Hf1 O6 Ti2 [Pbcn, #60] by DFT-r2SCAN → E_f -3.48 eV per atom
scheelite-type YAsO₄ by DFT-HSE06 → E_f -2.48 eV per atom